DFT results

With DFT (r2SCAN), we obtain for YLiC (F-43m, cubic) an electron effective mass m* of 1.47 m_e.
With r²SCAN+D3(BJ), we obtain for Ga4In3P6As (R3m, rhombohedral) ((0001) biaxial strain, ε = -3%) an E(ε) − E(0) of 22.65 meV per atom and an avg. in-plane stress (+ = tension) of -5.585 GPa.